[r2SCAN] Pt3Bi2S2 in I2_13: G-modulus = 13 GPa, elastic modulus = 36 GPa
[HSE06 with spin-orbit coupling where it matters, at 300 K] Ag2BeSnS4 in I-4: HSE06 hole DOS mass = 1.84 m_e
[r2SCAN] Sc3Se2S2 in C2/m: electrical resistivity of a square nanowire 8 nm wide at 300 K (r2SCAN, with any SOC correction) = 45.1 μΩ-cm, Drude relaxation time at 300 K (r2SCAN, with any spin-orbit correction) = 15.2 fs, Ziman resistivity ρe-ph at T = 77 K (r²SCAN plus SOC correction, if any) = 3.78 μΩ-cm, r2SCAN plasma energy including any spin-orbit correction = 3.13 eV, r2SCAN phonon-limited temperature coefficient of resistivity α at 300 K with any correction for spin-orbit coupling = 0.383 % per K, resistivity anisotropy ρ_max/ρ_min = 1.80
[r2SCAN] ZrNb2C2 in R-3m: atomic volume = 13.7 A^3/atom
[HSE06] matlockite-type BaHCl: calculated electronic band gap = 4.53 eV
[r2SCAN, from the Fermi surface] W2B in I4/mcm: mean plasma frequency = 6.04 eV
[r2SCAN] Nb4GaC2 (10-10) in P6_3/mmc: work function = 4.18 eV
[AMSET without the carriers' screening of phonons (r2SCAN's bands fitted to HSE06's, with spin-orbit coupling)] Zn3Te2Se in Cc: POP share of the total hole scattering rate at 600 K (pure crystal) = 95 %, best-to-worst-axis S²σ ratio at 600 K from AMSET, at the hole concentration that maximises the best-axis S²σ = 1.3, maximum p-type power factor along the best axis at 600 K from AMSET = 14.1 μW/(cm K²), σ (p = 10¹⁹ cm⁻³, 600 K, AMSET) = 32 S/cm, hole drift mobility μ computed using AMSET at a carrier density of 10¹⁹ cm⁻³ and 600 K = 20 cm²/(V s)